Computed values

CrKO₄Tl (Cmcm, #63)
functional: DFT (r2SCAN)
r²SCAN bandgap excluding SOC: 2.02 eV

B₆Hf₂V (P6/mmm, #191)
functional: DFT (r2SCAN)
⟨q_Bader⟩(Hf): 1.70 e
⟨q_Bader⟩(V): 1.27 e
⟨q_Bader⟩(B): -0.78 e

Tl3Bi2NpS6 (C2/m)
functional: r2SCAN+rVV10
b-axis hole effective mass: 8.6 m_0
effective mass of holes at an angle of 13° to [101]: 20 m_0
effective mass of holes at an angle of 17° to [101̄]: 33 m_0

Al₃Ca₂Ga₄Mg (P4̄m2, #115)
functional: DFT (r2SCAN)
abs. cross section per particle volume (small sphere in water, 400–700 nm): 9.4 μm²/μm³
abs. cross section per particle volume (small sphere in water, 700–1350 nm): 5.2 μm²/μm³

Tl3Bi2MnSe6 (C2/m)
functional: r2SCAN+rVV10
magnetisation μ0M: 0.15 T
spin polarisation at the Fermi level: 84 %

C8H9I3O2Te (P-1)
functional: r2SCAN+rVV10
⟨q_Bader⟩(C): 0.20 e
⟨q_Bader⟩(H): 0.06 e
⟨q_Bader⟩(O): -1.18 e
⟨q_Bader⟩(Te): 0.86 e
⟨q_Bader⟩(I): -0.21 e

Au₄BaSi₂ (Cmmm, #65)
functional: DFT (r2SCAN)
volume: 20.4 Å^3/atom

GaIn₂La (P4/mmm, #123)
functional: DFT (r2SCAN)
⟨q_Bader⟩(La): 1.23 e
⟨q_Bader⟩(In): -0.34 e
⟨q_Bader⟩(Ga): -0.56 e